Cd3PbSeTe3 (Pmm2, No. 25)
functional: r2SCAN
remark: doubtful
hole mass (harmonic mean over directions): 0.922 m_e

HgAl4As4Se (R3m)
functional: SCAN+rVV10
hole mass (harmonic mean over directions): 0.322 m_e

Al3GaInAs5 (R3m, No. 160)
functional: r²SCAN+rVV10
hole mass (harmonic mean over directions): 0.235 m_e

ordered Ge0.2Si0.8C (I-4, No. 82)
functional: r2SCAN
hole mass (harmonic mean over directions): 0.455 m_e

SrCa2NAs (P4/mmm)
functional: LDA
remark: doubtful: the gap is so narrow that the bands may be inverted
hole mass (harmonic mean over directions): 0.108 m_e

SnPb4S3Se2 (I4mm, No. 107)
functional: r2SCAN
remark: doubtful: the gap is so narrow that the bands may be inverted
hole mass (harmonic mean over directions): 0.195 m_e

Y4Sr3O9 (R3, No. 146)
functional: TASK
remark: doubtful
hole mass (harmonic mean over directions): 1.879 m_e

AgTlSe2O8 (C2/m)
functional: r2SCAN
remark: doubtful
hole mass (harmonic mean over directions): 2.793 m_e

CuAu-ordered GaAlN2 (P-4m2), at 8 GPa
functional: PBEsol
hole mass (harmonic mean over directions): 0.546 m_e

In2ScYN4 (P2/m, No. 10)
functional: mBEEF
remark: doubtful
hole mass (harmonic mean over directions): 0.447 m_e

Ba2ZrMnO6 (Fm-3m)
functional: vdW-DF
remark: not the ground state
hole mass (harmonic mean over directions): 3.479 m_e
largest spin moment on one atom: 2.660 μB

Zn2CdS3 (I-4m2, No. 119), +1.5% isotropic strain within the (001) plane
functional: SCAN
hole mass (harmonic mean over directions): 0.398 m_e

P2S3 (Pnma)
functional: optB88-vdW
hole mass (harmonic mean over directions): 0.701 m_e

Al3AsSb2 (I-4m2, No. 119)
functional: r2SCAN
hole mass (harmonic mean over directions): 0.218 m_e

HfCs2Cl2I4 (C2/m, No. 12)
functional: r2SCAN
remark: doubtful
hole mass (harmonic mean over directions): 1.480 m_e

ZrSnBr8 (P2)
functional: optB88-vdW
remark: doubtful
hole mass (harmonic mean over directions): 1.283 m_e

Y5ScN6 (C2/m)
functional: r2SCAN
hole mass (harmonic mean over directions): 0.384 m_e

MgAs2 (I4122)
functional: r2SCAN
hole mass (harmonic mean over directions): 0.325 m_e
shear modulus (Hill average): 20.59 GPa
Young's modulus (Hill average): 53.29 GPa
elastic constant C11: 52.66 GPa
elastic constant C12: 39.38 GPa

ordered Sr0.75Ca0.25Cl2 (I4/mmm, No. 139)
functional: HSE12s
remark: doubtful
hole mass (harmonic mean over directions): 1.007 m_e

AuBaSi2P3 (P21/m, No. 11)
functional: TASK
hole mass (harmonic mean over directions): 0.423 m_e

ZrNaKCl6 (I-4, No. 82)
functional: r²SCAN+D3(BJ)-ATM
remark: doubtful
hole mass (harmonic mean over directions): 1.925 m_e

ZnCd4MgO6 (Pm, No. 6)
functional: r2SCAN
hole mass (harmonic mean over directions): 0.618 m_e
highest zone-centre vibration of the computed cell: 622.0 cm⁻¹
energy of mixing from Mg5ZnO6 and Cd5ZnO6 in the P-4m2 structure: 7.985 meV/atom

NbLiSO6 (R3, No. 146)
functional: PBEsol
hole mass (harmonic mean over directions): 2.693 m_e
shear modulus (Hill average): 127.5 GPa
Young's modulus (Hill average): 299.8 GPa
elastic constant C11: 302.2 GPa
elastic constant C12: 32.91 GPa
elastic constant C13: 99.51 GPa

ordered In0.6Al0.4As (Imm2, No. 44)
functional: MVS
hole mass (harmonic mean over directions): 0.269 m_e

ScAlO3 (scandium orthoaluminate) (P21/m, No. 11)
functional: r2SCAN
remark: doubtful
hole mass (harmonic mean over directions): 2.259 m_e

GaNaS2 (I-42d, No. 122)
functional: MVS
hole mass (harmonic mean over directions): 0.737 m_e

Mg3BeSeS3 (Cm, No. 8)
functional: PBEsol+D3(BJ)
remark: doubtful
hole mass (harmonic mean over directions): 0.679 m_e

NaICl (P1, No. 1)
functional: HSE06
remark: doubtful
hole mass (harmonic mean over directions): 1.061 m_e

MgHg2CdTe4 (I-4, No. 82)
functional: PBEsol
hole mass (harmonic mean over directions): 0.097 m_e
shear modulus (Hill average): 13.29 GPa
Young's modulus (Hill average): 35.90 GPa
elastic constant C11: 50.31 GPa
elastic constant C12: 34.70 GPa

WLiNa2O3F3 (R3, No. 146)
functional: AK13
remark: doubtful
hole mass (harmonic mean over directions): 8.168 m_e

SnCaSrO4 (Pmc21, No. 26)
functional: r2SCAN
remark: doubtful
hole mass (harmonic mean over directions): 2.661 m_e

ordered InSe0.25S0.75 (Pm, No. 6)
functional: r²SCAN+D3(BJ)
hole mass (harmonic mean over directions): 0.312 m_e
highest zone-centre vibration of the computed cell: 310.5 cm⁻¹
energy of mixing from InS and InSe in the R-3m structure: 3.104 meV/atom